Compound	Space group	System	Method	Remark	Result
Sc2Pd2In	P42/mnm	-	r²SCAN	-	V/N 19.0 Å3/atom
HZO (HfZrO<sub>4</sub>)	P-4m2	(100) slab	r²SCAN	-	surface energy σ 1.52 J m⁻²
Dy<sub>5</sub>S<sub>4</sub>	R-3m	(10-110) slab	r²SCAN	on (1 0 −1 10), with the saddle 0.28 eV below the gas	ΔE‡_diss from NH<sub>3</sub>(g) (r²SCAN) 0.00 eV
PZT 40/60 (Pb<sub>5</sub>Zr<sub>2</sub>Ti<sub>3</sub>O<sub>15</sub>)	Pmm2	-	HSE	-	total magnetic moment per atom 0.00 Bohr magnetons per atom
HoKTe<sub>4</sub>	P4/nbm	(001) slab	r2SCAN+rVV10	4f levels left out	electron affinity (semilocal DFT) 1.21 eV; ionization energy (IE) calculated with a semilocal XC functional 1.51 eV
ZnMgS<sub>2</sub>	P-4m2	interstitial silver	r2SCAN, against HSE06's band edges	-	donor level below the CBM 0.24 eV; acceptor ionization energy 3.64 eV; trap depth of the deepest defect level, relative to the nearest band edge 0.24 eV
stannite-type copper magnesium tin selenide	-	-	r²SCAN	-	ΔH<sub>f</sub> -0.62 eV/atom
RuCoNb	P6<sub>3</sub>/mmc	(10-10) slab	r²SCAN	-	surface energy σ 2.49 J m⁻²